DFT results

| crystal | symmetry | system | functional | heat of solution of Ho [eV] | heat of solution of Ho at saturation [eV] | change of volume by one atom of Ho [Å³] |
|---|---|---|---|---|---|---|
| Ti2InN | P63/mmc | dilute Ho solute | DFT (r2SCAN) | -0.16 | 1.17 | 11.3 |
| monoclinic HfTa₅C₅ | C2/m | dilute Ho impurity | DFT (r2SCAN) | -0.12 | 0.44 | 7.8 |